Simulation summary

Q: What does HSE06 + spin-orbit coupling give for the In$_{0.25}$Ga$_{0.75}$As$_{0.25}$Sb$_{0.75}$/Al$_{x}$Ga$_{1-x}$Sb (x = 0.4375) interface grown on InAs(001)?
A: The ΔE$_{c}$ (Al$_{0.4375}$Ga$_{0.5625}$Sb relative to In$_{0.25}$Ga$_{0.75}$As$_{0.25}$Sb$_{0.75}$) is 0.657 eV, the ΔE$_{v}$ (In$_{0.25}$Ga$_{0.75}$As$_{0.25}$Sb$_{0.75}$ relative to Al$_{0.4375}$Ga$_{0.5625}$Sb) is 0.110 eV, the calculated band gap E$_{g}$ of In$_{0.25}$Ga$_{0.75}$As$_{0.25}$Sb$_{0.75}$ is 0.347 eV and the calculated band gap E$_{g}$ of Al$_{0.4375}$Ga$_{0.5625}$Sb is 1.11 eV.

Task: estimate the HSE06 + spin-orbit coupling result for the InAs/In$_{0.1875}$Al$_{0.8125}$As$_{0.125}$Sb$_{0.875}$ interface grown on In$_{0.75}$Al$_{0.25}$As(001).
Answer: ΔE$_{c}$ (In$_{0.1875}$Al$_{0.8125}$As$_{0.125}$Sb$_{0.875}$ relative to InAs) 1.21 eV, ΔE$_{v}$ (InAs relative to In$_{0.1875}$Al$_{0.8125}$As$_{0.125}$Sb$_{0.875}$) -0.329 eV, calculated band gap E$_{g}$ of InAs 0.316 eV and calculated band gap E$_{g}$ of In$_{0.1875}$Al$_{0.8125}$As$_{0.125}$Sb$_{0.875}$ 1.20 eV

Q: What does HSE06 + spin-orbit coupling give for the GaAs$_{1-x}$Sb$_{x}$ (x = 0.75)/AlAs interface grown on In$_{0.275}$Al$_{0.725}$As(110)?
A: The ΔE$_{c}$ (AlAs relative to GaAs$_{0.25}$Sb$_{0.75}$) is 0.0684 eV, the ΔE$_{v}$ (GaAs$_{0.25}$Sb$_{0.75}$ relative to AlAs) is 1.37 eV, the calculated band gap E$_{g}$ of GaAs$_{0.25}$Sb$_{0.75}$ is 0.467 eV and the calculated band gap E$_{g}$ of AlAs is 1.90 eV.

Q: What does a dielectric-dependent hybrid + spin-orbit coupling give for the PbTiO$_{3}$/CaSnO$_{3}$ interface grown on AgNbO$_{3}$(001) (remark: this method failed a lab check: barrier for electrons)?
A: The ΔE$_{c}$ (CaSnO$_{3}$ relative to PbTiO$_{3}$) is 0.766 eV.